DFT results

[r2SCAN] LaZn2Ge (lanthanum zinc germanide) [P4/mmm]: field gradient Vzz (La) = 7.58 ×10²¹ V/m², field gradient's asymmetry (La) = 0.00, quadrupole coupling size (La) = 37.7 MHz, highest NQR line (La) = 8.09 MHz, field gradient Vzz (Zn) = 1.29 ×10²¹ V/m², field gradient's asymmetry (Zn) = 0.48
[r2SCAN] intermetallic Ti4Fe3Pd [P4/mmm]: magnetic moment = 0.19 μB per atom
[r²SCAN+rVV10] LiPbNpBr6 [P-31c]: electron effective mass = 42.00 electron masses
[r2SCAN] La2Rh4Sn3Ge (lanthanum rhodium tin germanide) [P-4m2]: interband ε2 (0.5 eV) = 67, interband ε2 (0.75 eV) = 54, interband ε2 (1 eV) = 38, interband ε2 (1.25 eV) = 21, interband ε2 (1.5 eV) = 17, interband ε2 (2 eV) = 13